Calculated properties

Formula & Symmetry & Case & Functional & Remark & Result \\
\hline
CF$_{2}$O* → CF$_{2}$* + O* on Ir(100) & - & - & harmonic transition-state theory on RPBE//rev-vdW-DF2 & the reactant is unbound in this method, so this means little & log10 of the forward rate constant in s⁻¹ (200 °C) 5.9; log10 of the forward rate constant in s⁻¹ (300 °C) 7.1; log10 of the forward rate constant in s⁻¹ (400 °C) 7.9 \\
gaseous Ga2(C7H16NO)2(tBu)4 (C7H16NO has SMILES CC(C)(C)NCCC[O-]) & - & from the C2/c polymorph, 4 formula units per primitive cell, treated with an ordered model of its disorder & rev-vdW-DF2 & - & dipole moment 0.64 D; mean Ga-O bond length 1.996 Å; mean Ga-C bond length 2.032 Å \\
beta-silicon nitride & - & interstitial tantalum (Ta$_{\mathrm{i}}$), spin-polarized, total moment 3 μB at charge state +2 and 2 μB at charge state +1 & DD-r2SCAN & such barriers missed their lab check, and real ones can be far lower & Marcus capture barrier (electron capture at charge +2) 2.40 eV \\
a single Ni adatom on Cu(100) under 3% of biaxial compression & - & - & transition-state theory on PBEsol with r2SCAN+rVV10's prefactor & not checked against measurements & rate per path of hopping in the easiest direction (25 °C) 0.48 s⁻¹; rate per path of hopping in the easiest direction (100 °C) 180 s⁻¹; rate per path of hopping in the easiest direction (250 °C) 160000 s⁻¹; rate per path of hopping in the easiest direction (400 °C) 6.9e+06 s⁻¹ \\
monoclinic gallium oxide & - & oxygen vacancy neighboring a substitutional zinc impurity at the gallium site (V$_{\mathrm{O}}$–Zn$_{\mathrm{Ga}}$), charge 0, spin 1/2, on the O site with 3 Ga at a mean 1.91 Å and the Ga site with 6 O at a mean 2.00 Å, about C1 symmetry, nucleus: Ga with 5 O at 1.91 to 1.98 Å, 3.51 Å from the atom with the most spin & PBEsol on HSE06 geometries & this charge is never the stable one & quadrupole coupling eQVzz/h of ⁶⁹Ga 30.0 MHz; net spin on the atom (in its Voronoi cell) 0.057 electrons \\
amorphous SnO2 & - & one H2 molecule, at one cell's lowest site, centred 1.55 Å from the nearest atom of the undisturbed glass, closest contact H to O 2.14 Å, at rest & r2SCAN+rVV10 & a learned potential made the glass; bonds of the glass change; for the intact gas, which may also react with the glass & Bader charge of the molecule 0.00 e; bond length in the molecule 0.762 Å; largest displacement of an atom of the glass 0.90 Å; strain energy of the glass 0.13 eV; strain energy that stays once the gas is removed 0.04 eV \\
the gas-phase dissociation Pd(NH2)(hfac) → Pd(hfac) + NH2 & - & hfac: hexafluoroacetylacetonato & B2GP-PLYP-D3(BJ)//ωB97X-D3(BJ) & not checked against measurements & bond dissociation energy at 0 K 2.09 eV \\
CaF$_{2}$(111) surface & - & ligand transfer F* + AlCl(CH3)2 → CH3* + AlFCl(CH3), which hands CH3 to a top Ca atom (originally bonded to 7 F), 1.52 nm² surface cell & rev-vdW-DF2//r2SCAN+rVV10 & r2SCAN+rVV10 missed its lab check on barriers; a lower path may exist; no saddle was found; the barrier may be largely the molecule's release from another site & activation barrier (from the adsorbed state) 2.71 eV \\
amorphous oxide of In and Ga in the atomic ratio 1:5 & - & Ga atom (bonded to 4 O; 2.30 Å from the defect) at interstitial H (charge -1; as H on metal; nearest metals In at 1.7 Å, Ga at 2.3 Å, Ga at 2.7 Å, Ga at 2.9 Å and Ga at 3.0 Å) & r2SCAN meta-GGA & not checked against measurements; a learned potential made the glass; usually not the lowest form at this charge; includes a lasting rearrangement of the glass; without the cell's charged background, about 0.2 eV higher per unit of positive charge; with the core hole its sign may differ & initial-state Ga 1s binding-energy shift (relative to its element's mean in the defect-free film) -0.12 eV; initial-state Ga 1s binding-energy shift (relative to the same atom without the defect) -0.04 eV \\
amorphous In-Ga-Zn-O (In:Ga:Zn = 3:1:1) & - & In atom (bonded to 5 O; 2.89 Å from the defect) at interstitial H (charge +1; as a hydroxyl; nearest metals Zn at 2.4 Å, Zn at 2.4 Å, In at 2.7 Å, In at 2.9 Å and Ga at 3.0 Å) & HSE06 on r2SCAN geometries & such values missed their lab check, which had only other elements; a learned potential made the glass & quadrupole coupling C_Q of ¹¹⁵In 177 MHz \\
Co & P63/mmc & He trapped at a vacancy, ferromagnetic & RPBE & not checked against measurements & log10 of the vacancies per host atom needed to trap half of the He (100 °C) -33.8; log10 of the vacancies per host atom needed to trap half of the He (400 °C) -18.6; log10 of the vacancies per host atom needed to trap half of the He (800 °C) -11.5 \\
low quartz SiO$_{2}$(10$\bar{1}$0) with 7.6 vicinal hydroxyls per nm² & - & surface O atom (bonded to H and Si, and to Ga of the adsorbate; donating an H bond to O; level with the adsorbate-free surface's top heavy atom) beside intact adsorbed GaMe3, 0.76 nm⁻² coverage & r2SCAN ΔSCF on r2SCAN+rVV10 geometries & its lab check passed, but had no case like this & core-level O 1s binding energy (from the vacuum level of the adsorbate-free surface, calibrated to one measured line) 538.44 eV; core-level O 1s binding-energy shift (relative to the substrate's own line) 0.32 eV; initial-state part of the O 1s shift (relative to the substrate's own line) 0.25 eV; final-state (screening) part of the O 1s shift (relative to the substrate's own line) 0.07 eV \\
monoclinic hafnium oxide & P2$_{1}$/c & substitutional osmium impurity at the hafnium site (Os$_{\mathrm{Hf}}$), charge 0, spin 1, about C1 symmetry, nucleus: O with 1 Os at 1.98 Å and 2 Hf at 2.07 to 2.09 Å, 1.98 Å from the atom with the most spin & r2SCAN on HSE06 geometries & in a test radical the isotropic part was over 25% off the all-electron value & isotropic ¹⁷O hyperfine coupling a -4.26 MHz; axial ¹⁷O hyperfine coupling b (A∥ = a + 2b) -3.85 MHz \\
wurtzite AlN & P63mc & C on N's site next to S on N's site, charge +1, spin 1/2, about Cs symmetry, nucleus: S with 4 Al at 2.21 to 2.30 Å, part of the defect, 2.96 Å from the atom with the most spin & DD-PBE0 on HSE06 geometries & - & quadrupole coupling eQVzz/h of ³³S -4.04 MHz; net spin on the atom (in its Voronoi cell) 0.074 electrons \\
uncoated GaN(10$\bar{1}$0) substrate & - & ordered monolayer of the sulfonic acid C12H26O3S (R-SO3H → RSO3* + H*, R = dodecyl, H* on a surface anion), coverage 2.43 molecules nm⁻², 2 per surface cell & BEEF-vdW on rev-vdW-DF2 geometries & this kind of calculation missed its lab check; such changes were mostly too negative & change in work function on coating (the step in the vacuum level, with no band bending) -0.39 eV \\
metathesis reaction SiH$_{2}$I$_{2}$ + TiCl$_{4}$ → SiHClI$_{2}$ + TiHCl$_{3}$ in the gas phase & - & - & r2SCAN-D4//ωB97X-D3(BJ) & not checked against measurements; part of the path wasn't followed, so the barrier may be higher & transition-state enthalpy at 298 K (relative to the separated reactants, singlet path) 101.1 kJ/mol \\
gas-phase ligand exchange PtH(MeCp)(CH3)2 + SiH4 → PtH2(MeCp)(CH3) + SiH3CH3 & - & - & ωB97M-V on a saddle from the learned potential OrbMol-v2 & not checked against measurements; DFT didn't confirm this saddle & transition-state electronic energy relative to the separated reactants (singlet path) 160.9 kJ/mol \\
gas-phase dissociation SeMePh → SeMe + Ph & - & - & B2GP-PLYP-D3(BJ)//ωB97X-D3(BJ) & not checked against measurements & bond dissociation energy at 0 K 3.18 eV \\
Ge in the Σ5 (001) twist grain boundary of FCC Rh & - & solute coverage of one atom per 0.72 nm² & r2SCAN meta-GGA & not checked against measurements & free-surface segregation energy from a substitutional site in bulk Rh (negative if bound) (solute at its most stable site on either fracture surface) -1.22 eV \\
Mg on Ga's site near the interface of amorphous Al2O3 on amorphous InGaZnO4 & - & 0.2 Å into the amorphous InGaZnO4 from interface 2, at a site bonded to 5 O & r2SCAN meta-GGA & one site in one model; involves a charge at which the stack's own anions bond to each other; the same calculation in HSE06 missed its lab check & effective correlation energy U (charge 0) 0.10 eV \\
dicobalt silicide & Pnma & Co lattice sites left vacant at random, defect site fraction 3.1/100 overall, 5% on Co sites, spin-polarized with FM initial guess & DFT (PBEsol) & - & shortest distance from Si to the nearest Si 2.89 Å; shortest distance from Si to the nearest Co 2.20 Å; shortest distance from Co to the nearest Co 2.38 Å \\
Ga-on-Si substitution near the SiO$_{2}$/polar Al$_{0.25}$Ga$_{0.75}$N interfaces & - & d = 3.7 Å into a-SiO$_{2}$ from the metal-polar (0001) Al$_{0.25}$Ga$_{0.75}$N interface (#1), 4 O nearest neighbours & r2SCAN meta-GGA & one site in one model; shallow levels aren't counted & stable charge across the gap of Al0.25Ga0.75N -1 e \\
hafnon (hafnium silicate) & - & substitutional phosphorus impurity at the silicon site neighboring a substitutional fluorine impurity at the oxygen site (P$_{\mathrm{Si}}$–F$_{\mathrm{O}}$), most favourable atomic arrangement for each defect charge & HSE06 hybrid DFT & the pair may not be bound; not checked against measurements & change in formation energy at a hydrostatic volume change of -1.5% (charge +2, Fermi level at the valence band top) 34 meV; change in formation energy at a hydrostatic volume change of +1.5% (charge +2, Fermi level at the valence band top) -36 meV; change in formation energy at -2% biaxial strain in the (001) plane (charge +2, Fermi level at the valence band top) 66 meV; change in formation energy at +2% biaxial strain in the (001) plane (charge +2, Fermi level at the valence band top) -84 meV; change in formation energy at -1% strain under uniaxial stress along [100] in the most favourable orientation (charge +2, Fermi level at the valence band top) -11 meV; change in formation energy at +1% strain under uniaxial stress along [100] in the most favourable orientation (charge +2, Fermi level at the valence band top) -52 meV \\
amorphous HfO$_{2}$/amorphous In$_{2}$O$_{3}$ heterostructure & - & In atom (bonded to 5 O at 2.03 to 2.50 Å; 2.4 Å from the defect's centre; 3.1 Å into the amorphous In2O3 from the interface) at an O vacancy (charge 0; 1.3 Å into the amorphous In2O3 from the interface) in a stack & HSE06 ΔSCF & atoms' shifts narrowly missed their lab check; one small model of the interface & core-level In 3d binding-energy shift (relative to the same atom without the defect) -0.02 eV \\
amorphous In-Zn oxide (In:Zn = 1:5) & - & Zn atom (neighbours O at 1.87, 1.94, 1.95 and 2.41 Å; nearest metal Zn at 2.58 Å; 2.34 Å from the defect) at an O vacancy (charge +2; the missing O was bonded to 1 In and 3 Zn; nearest metals Zn at 2.2 Å, In at 2.3 Å, Zn at 2.3 Å, Zn at 2.5 Å and Zn at 3.3 Å) & r2SCAN meta-GGA & not checked against measurements; a learned potential made the glass; without the cell's charged background, about 0.2 eV higher per unit of positive charge; with the core hole its sign may differ & initial-state Zn 1s binding-energy shift (relative to its element's mean in the defect-free film) 0.66 eV; initial-state Zn 1s binding-energy shift (relative to the same atom without the defect) 1.03 eV \\
elementary step (CH3)2NNH2* → CH3N(CH2)NH2* + H* on Cl-covered Mo(110) with 8.0 preadsorbed Cl atoms per nm² & - & periodic surface cell of 1.12 square nanometres & harmonic transition-state theory on optB88-vdW//rev-vdW-DF2 & the same calculation in rev-vdW-DF2 missed its lab check on clean surfaces' barriers; the layer rearranges into a higher form than its reference, and a lower one may exist; the barrier may be too high, as the path starts above the reactants' lowest state; may be too fast, as any rise to the separated fragments isn't counted & log10 of the forward rate constant in s⁻¹ (200 °C) 0.9; log10 of the forward rate constant in s⁻¹ (300 °C) 2.7; log10 of the forward rate constant in s⁻¹ (400 °C) 4.0 \\
gaseous SiMe2I & - & name: iododimethylsilicon & G0W0@ωB97X-D3(BJ)//ωB97X-D3(BJ) & not checked against measurements & binding energy of occupied level 13 (counted from the highest, with levels of like energy grouped) 22.6 eV; binding energy of occupied level 14 (counted from the highest, with levels of like energy grouped) 23.1 eV \\
the aqueous cleavage of the Si-N bond of Si(OH)3-NHSi(OH)3 (a cluster model of silicon nitride) by HF2⁻ with NH4⁺ & - & 3 further explicit waters, etchant at 1 mol/L, its parts already together, associative path & PBE0-D3(BJ)/SMD//B3LYP-D4 & this method missed its lab check & Gibbs energy of the product complex relative to the separated reactants (25 °C) -44.2 kJ/mol \\
interstitial H near the interface of orthorhombic Hf0.5Zr0.5O2(100) on amorphous Al2O3 & - & 3.5 Å into the amorphous Al2O3 from interface 1, bonded to 1 O at charge +1, bonded to 2 Al at charge -1 & HISS & one site in one model; one charge is only metastable; its depth differs with its charge; the same calculation in HSE06 missed its lab check & transition level above valence band of orthorhombic Hf0.5Zr0.5O2 (+1/0) 6.50 eV \\
anatase (titanium dioxide) & - & substitutional zinc impurity at the titanium site (Zn$_{\mathrm{Ti}}$), spin-polarized, total moment 1 μB at charge state -1 and 0 μB at charge state -2 & HSE06 hybrid DFT & one charge is never the lowest (negative U); such barriers missed their lab check, and real ones can be far lower & classical capture barrier from the configuration-coordinate curves (electron capture at charge -1) 0.22 eV \\
EtSH adsorbed on hydroxylated α-Al2O3(0001), with 5.1 terminal OH and 5.1 bridging OH per nm² & - & 0.73 intact molecules per nm² & HSE06-D3//r2SCAN+rVV10 & not checked against measurements & adsorption energy (negative if bound) -0.73 eV \\
rhombohedral yttrium oxyfluoride & R$\bar{3}$m & substitutional selenium impurity at the oxygen site (Se$_{\mathrm{O}}$) & r2SCAN with HSE06 band edges & the host's gap may be too narrow & transition level above valence band (+2/0) 1.97 eV; transition level below conduction band (+2/0) 4.67 eV \\